Simulation summary

When tetragonal Al5Ni3PtCo (space group I4mm) is calculated with r2SCAN meta-GGA, the E_form is -0.71 eV/atom.
We ran GGA-PBEsol on tetragonal Sn3Au2In2 (space group I4/mmm) (+1.5% strain along [010], no Poisson relaxation) and found that its electronic DOS in a window of about ±0.2 eV centered on the Fermi energy is 0.420 states/eV per atom.
We ran PBEsol+SOC on UCu2 (space group Cmcm) and found that its electronic DOS in a window of about ±0.2 eV centered on the Fermi energy is 1.786 states/eV per atom, its largest on-site spin moment is 1.919 μB and its largest single-atom μ_orb (magnitude) is 1.573 μB.
We ran HSE06 hybrid DFT on triclinic UBa2Na2O2S4 (space group P-1) (+3.6% strain along [001], no Poisson relaxation) (remark: doubtful) and found that its me* is 3.81 m_0.
When tetragonal Al2BiLaO6 (space group P4/mmm) (with the lattice vectors of LaLuAl2O6) is calculated with HSE06+BSE, the refractive index n at 589 nm with electron-hole interaction is 2.453.
When monoclinic Co2Fe5 (space group C2/m) (-1.5% axial strain in the [010] direction) is calculated with GGA-PBEsol, the average volume per atom is 10.9 A^3/atom.
We ran HSE06 hybrid DFT on orthorhombic ordered Cd0.25Hg0.75S (space group Pmm2) and found that its relative energy vs. I-42m ordering is -0.227 meV atom⁻¹.
When trigonal PtNbHfS6 (space group P3m1) is calculated with SCAN+rVV10, the reflectance at 589 nm is 35.66 %, the refractive index at 589 nm is 3.727, the extinction coefficient at 589 nm is 0.909, the refractive index at 193 nm is 2.298 and the extinction coefficient at 193 nm is 1.742.